Calculated properties

| Crystal | System | Method | Remark | Cation interlayer distance d_1,2, counted from the surface and averaged over the two sides of the slab [Å] | Cation interlayer distance d_2,3, counted from the surface and averaged over the two sides of the slab [Å] |
|---|---|---|---|---|---|
| a free-standing (101) film of 5 cation layers cut from tetragonal (P42/nmc) HfO2 | indexed on a 3.6 × 3.6 × 5.2 Å cell, with 3 HCl taken up on each face per 45 Å² cell | r²SCAN+rVV10 | not checked against measurements; it may have no barrier to the lower form; only metastable | 3.009 | 2.960 |